Calculated properties

first transition state in the aqueous oxidation of the Si-Ge bond of SiH3-GeH3 (a cluster model of SiGe) by H2O2 with NH3, 3 further explicit waters, etchant at 1 mol/L, its parts already together, multistep oxidation; at this point: Si-O forms
functional: B3LYP-D4/C-PCM
Si–Ge(leaving group) distance: 2.393 angstrom
absolute value of the imaginary frequency: 81 cm⁻¹
Si-O distance (forming bond): 2.319 angstrom
angle between the forming bond and the leaving-group bond: 80 degrees

second transition structure for HO₂⁻ oxidation of the Si-Ge bond in water, SiF₃-Ge(SiH₃)₃ cluster representing SiGe, 3 further explicit waters, etchant at 1 mol/L, multistep oxidation; at this point: Ge-O forms, Si-Ge breaks, O-O breaks and H transfer
functional: B3LYP-D4/C-PCM
Si–Ge(leaving group) distance: 2.555 angstrom
absolute value of the imaginary frequency: 428 cm⁻¹